Calculated properties

Interstitial Ni at the Ga core of the 60° perfect dislocation in GaP (F-43m) (Burgers vector 1/2⟨110⟩, line along ⟨110⟩, glide plane (111), core structure: glide set, with a 5/7 ring and a single period, one defect per 15.4 Å of line) was studied in r2SCAN (remark: this method missed its lab check in Si), where its binding energy to the dislocation (positive if they attract, charge 0) equals 0.76 eV.

Within r2SCAN, Cd on Zn's site at the threading edge (a-type) dislocation in ZnO (P63mc) (Burgers vector 1/3⟨11-20⟩, line along [0001], glide plane (1-100), core structure: 8 ring, one defect per 10.4 Å of line) (remark: this method missed its lab check in Si) is found to have a binding energy to the dislocation (positive if they attract, charge 0) of 0.89 eV.

Within r2SCAN, Ni_i at the As core of the vacancy-type Frank partial in GaAs (F-43m) (b = 1/3⟨111⟩, line direction ⟨110⟩, stacking fault on (111), lowest-energy core structure found, one defect per 16.0 Å of dislocation line) (remark: this method missed its lab check in Si; the clean core has a lower form, which was corrected for; includes the potential of a charged line, which depends on the cell) is found to have a binding energy to the dislocation (positive if they attract, Fermi level at mid-gap, charge +1 at the core and 0 in the bulk) of 1.15 eV and a binding energy to the dislocation (positive if they attract, charge +1) of 1.46 eV.

Within r2SCAN, Be substituting for Si at the Lomer dislocation in Si (Fd-3m) (Burgers vector 1/2⟨110⟩, line along ⟨110⟩, glide plane (001), core structure: 5/7 ring, one defect per 15.4 Å of line) (remark: this method missed its lab check; the crystal between the cell's cores is strongly sheared) is found to have a binding energy to the dislocation (positive if they attract, charge -2) of 0.62 eV and a binding energy to the dislocation (positive if they attract, charge 0) of 0.81 eV.

Within dielectric-dependent r2SCAN hybrid on r2SCAN geometries, Mg_Si substitutional defect at a 90° Shockley partial with Si core in SiC (F-43m) (Burgers vector 1/6⟨112⟩, line along ⟨110⟩, glide plane (111), core structure: glide set, with the double-period reconstruction, one defect per 12.3 Å of line) (remark: the same calculation in r2SCAN missed its lab check in Si) is found to have a binding energy to the dislocation (positive if they attract, Fermi level at mid-gap, charge 0 at the core and -1 in the bulk) of 2.69 eV.

Within PBEsol, substitutional Ag on the Ta site at the 1/2⟨111⟩ edge dislocation in Ta (Im-3m) (slip vector 1/2⟨111⟩ on (110), line sense along ⟨112⟩, one defect per 8.0 Å of dislocation length) (remark: the same calculation in r2SCAN missed its lab check) is found to have a binding energy to the dislocation (positive if they attract) of 0.17 eV.

Within HSE06 on r2SCAN geometries, Ga on Al's site at the perfect basal screw dislocation in AlN (P63mc) (Burgers vector 1/3⟨11-20⟩, line along ⟨11-20⟩, core structure: shuffle set, in the middle of a six-membered ring, one defect per 12.4 Å of line) (remark: the same calculation in r2SCAN missed its lab check in Si) is found to have a binding energy to the dislocation (positive if they attract, Fermi level 0.27 eV above the valence band) of 0.22 eV and a binding energy to the dislocation (positive if they attract, Fermi level 5.28 eV above the valence band) of 1.37 eV.

Within r2SCAN, germanium on the phosphorus sublattice at the In-core 90° Shockley partial dislocation in InP (F-43m) (Burgers vector 1/6⟨112⟩, line along ⟨110⟩, glide plane (111), core structure: glide set, with the double-period reconstruction, one defect per 16.7 Å of line) (remark: this method missed its lab check in Si; includes the potential of a charged line, which depends on the cell) is found to have a binding energy to the dislocation (positive if they attract, Fermi level 64% of the way up the gap, charge +1 at the core and -1 in the bulk) of 0.73 eV, a binding energy to the dislocation (positive if they attract, charge +1) of 1.96 eV and a binding energy to the dislocation (positive if they attract, charge -1) of 0.32 eV.